Q: What does r2SCAN+rVV10 give for Re on the Cr site (ReCr) in Rb$_{3}$Cr$_{2}$Cl$_{9}$ (P6$_{3}$/mmc) (1 out of 4)?
A: The total spin magnetic moment of the cell is 11 μ_B and the largest single-site spin moment (m$_{max}$) is 2.638 μ_B.